wurtzite GaN, (Be_Ga + Mg_Ga) complex, charge -1, spin 1/2, about C1 symmetry, nucleus: Ga with 4 N at 1.94 to 1.96 Å, 3.44 Å from the atom with the most spin | r2SCAN on HSE06 geometries (remark: the isotropic part lacks core polarization; in a test radical the isotropic part was over 25% off the all-electron value) | isotropic ⁶⁹Ga hyperfine coupling a -23.4 MHz | axial ⁶⁹Ga hyperfine coupling b (A∥ = a + 2b) 0.56 MHz